Computed values

1. non-crystalline SiO$_2$ with F, in reconstructed form, one impact of a neutral 25 eV Kr atom, incident along the normal, aimed at a point 0.1 Å from the highest Si atom, on a line that passes 0.89 Å from F 0.8 Å above the top and 0.10 Å from Si 0.4 Å below the top, slab at 0 K, depths below the host's highest atom, negative above it: r2SCAN molecular dynamics (remark: the total energy wasn't well conserved; one trajectory, not a mean; a learned potential made the glass) instantaneous slab kinetic energy (t = 1.3 fs) 0.00 eV, instantaneous slab kinetic energy (t = 9.8 fs) 0.00 eV, instantaneous slab kinetic energy (t = 18.5 fs) 0.09 eV, instantaneous slab kinetic energy (t = 27.7 fs) 2.67 eV, instantaneous slab kinetic energy (t = 39.6 fs) 8.48 eV, instantaneous slab kinetic energy (t = 50.5 fs) 9.23 eV
2. clean ($\bar{1}$11) surface of monoclinic HfO$_2$, one impact of a neutral 50 eV Xe atom, incident along the normal, on a line that passes 0.80 Å from O 1.2 Å below the top and 1.59 Å from Hf 1.2 Å below the top, slab at 0 K, depths below the host's highest atom, negative above it: r2SCAN molecular dynamics (remark: one trajectory, not a mean) instantaneous slab kinetic energy (t = 1.3 fs) 0.00 eV, instantaneous slab kinetic energy (t = 8.9 fs) 0.00 eV, instantaneous slab kinetic energy (t = 16.5 fs) 0.00 eV, instantaneous slab kinetic energy (t = 24.1 fs) 0.02 eV, instantaneous slab kinetic energy (t = 31.8 fs) 0.45 eV, instantaneous slab kinetic energy (t = 40.4 fs) 4.37 eV
3. initially clean Si(100)-p(2×2) buckled-dimer surface with F at a coverage of 13.5 × 10¹⁴ cm⁻², one impact of a neutral 25 eV Cl atom, incident along the normal, aimed at a point 0.1 Å from the highest Si atom, on a line that passes 1.30 Å from F 0.8 Å above the top and 1.50 Å from F 0.6 Å above the top, slab at 0 K, depths below the host's highest atom, negative above it: r2SCAN molecular dynamics (remark: one trajectory, not a mean) instantaneous slab kinetic energy (t = 0.8 fs) 0.00 eV, instantaneous slab kinetic energy (t = 6.1 fs) 0.00 eV, instantaneous slab kinetic energy (t = 11.5 fs) 0.04 eV, instantaneous slab kinetic energy (t = 17 fs) 0.58 eV, instantaneous slab kinetic energy (t = 23.2 fs) 7.03 eV, instantaneous slab kinetic energy (t = 27.9 fs) 16.43 eV